formula, case, method, remark, initial-state O 1s binding-energy shift (relative to its element's mean in the defect-free film) [eV], initial-state O 1s binding-energy shift (relative to the same atom without the defect) [eV]
amorphous InGaZnO4 (cooled at 270 K/ps), "O atom (bonded to 2 In and 2 Zn; 3.71 Å from the defect) at interstitial H (charge -1; as a hydroxyl; nearest metals Ga at 2.4 Å, In at 2.5 Å, Zn at 2.6 Å, In at 2.7 Å and Zn at 2.7 Å)", r2SCAN, "not checked against measurements; a learned potential made the glass; it may ionize in a larger cell; metals trap two of the electrons, and in HSE06 such forms are almost never as stable as charge +1; includes a lasting rearrangement of the glass; without the cell's charged background, about 0.2 eV higher per unit of positive charge; with the core hole its sign may differ", -0.13, 0.06